Calculated properties

When trigonal SnW3Se8 in P-3m1 is calculated with optB88-vdW (remark: doubtful: it includes the strain energy of another functional's geometry), the energy of mixing ΔE_mix (reference states: SnSe2 and WSe2, both in space group P-3m1) is 99.47 meV per atom.
When trigonal Sn3WSe8 in P-3m1 is calculated with optB88-vdW (remark: doubtful: it includes the strain energy of another functional's geometry), the energy of mixing ΔE_mix (reference states: SnSe2 and WSe2, both in space group P-3m1) is 18.89 meV per atom.